Computed values

We ran r2SCAN+D3(BJ)-ATM on the (100) surface of Na2ZnPH [P21/m] (12.0 Å film) and found that its electron affinity χ is 0.84 eV.
We ran r2SCAN+rVV10 on a (10-11)-oriented rhombohedral V4Cr surface [R-3m, rhombohedral] (10.3 Å film) and found that its WF is 3.79 eV.
When a (001) slab of Cu2Al (about 11 Å thick, with Sn for the outermost Al) is calculated with DFT (LDA), the electronic density of states near the Fermi level (within about 0.2 eV) is 0.332 states/eV per atom.
When a neutral C antisite on the Si site (CSi) (site 5 of 7) in monoclinic TiSi7C8 [Cm, monoclinic] (64-atom cell) is calculated with AM05, the theoretical widest DOS gap near the Fermi level EF is 1.538 eV and the theoretical gap between the highest occupied and lowest unoccupied levels is 1.538 eV.
When LiCdInSe3 [Cm] is calculated with DFT-PBEsol, the compression modulus is 37 GPa.
We ran DFT-HSE06 on tetragonal AgZnGa [I4mm, tetragonal] and found that its electronic density of states near the Fermi level (within about 0.2 eV) is 0.212 states/eV per atom and its ⟨vF⟩ is 13.46 10⁵ m/s.
When orthorhombic Pd3Cu2Au3 [Amm2, orthorhombic] is calculated with DFT-r2SCAN (remark: doubtful), the mixing energy relative to Pd3Cu5 and Pd3Au5 in the Cmmm structure is -7.141 meV atom⁻¹.
We ran DD-RSH-CAM on a neutral As vacancy (site 4 of 5) in InAl7PAs7 [Cm] (32-atom cell) (remark: doubtful) and found that its total magnetic moment per cell is 0.500 μ_B and its largest single-site spin moment (m_max) is 0.043 μ_B.